* monoclinic PbSi5C2Ge4 (space group Pm): GGA-PBEsol Pb-site bond length averaged over the 6 nearest neighbours 2.941 angstrom
* monoclinic Sr2HfPbO6 (space group C2/m): GGA-PBE Pb-site bond length averaged over the 6 nearest neighbours 2.196 angstrom